Computed values

clean m-HfO2(001), F atom (bonded to N, and to Hf of the surface) of intact adsorbed NF3, coverage 0.95 per nm² by PBEsol ΔSCF on r²SCAN+rVV10 geometries (remark: not checked against measurements; the surface is metastable, as it has a lower form; at best metastable, as a reacted form is lower; less sure, as electrons probably drifted into a level that the hole pulls down) => core-level F 1s binding-energy shift (relative to F bonded to N in gaseous NF3) -1.93 eV